At the r2SCAN-L level, CaCdZn2Te4 (R3m, rhombohedral) shows a mean electron effective mass of 0.13 electron masses. At the DFT-PBEsol level, K2CdGeS4 (I-4) shows a mean electron effective mass of 0.34 electron masses. According to DFT-PBEsol, Sr2MnMgO2Se2 (Cm) (remark: doubtful) has a mean electron effective mass of 1.44 electron masses. According to DFT-r2SCAN, AgAuCuTaTe4 (P222, orthorhombic) has a mean electron effective mass of 0.86 electron masses.